DFT results

AM05 run on TiSc4O4Se4 (110) (C2/m), 10.1 Å film finished: ionization potential = 5.38 eV
r²SCAN run on Ge3Si (Pmc21), Ga substituting for Ge (site 3 of 3), 1 in 24 finished: substitutional energy = 0.24 eV
PET-OMat-S (machine-learned potential) run on Zn4WHf (F-43m), Vac_Zn×, 24-atom cell, from the pure elements finished: E_f = 1.64 eV
PBEsol run on AlIn3N4 (Amm2) finished: Hill-averaged shear modulus G_H = 54.24 GPa, Young's modulus E in the Hill approximation = 143.7 GPa, formation energy referenced to the P42/mnm phases of AlN and InN = 55.59 meV atom⁻¹, ν (Hill average) = 0.324, Vickers hardness predicted by an empirical model = 8.190 GPa, longitudinal sound speed in the polycrystalline material = 5.883 km s⁻¹